crystal, space group, functional, remark, mixing energy relative to BiTaO4 and BiNbO4 in the Pmn21 structure [meV atom⁻¹]
ordered BiTa0.5Nb0.5O4, #6, SevenNet-0 (machine-learned potential), doubtful: the cell and its end members may not have kept one structure, -1.101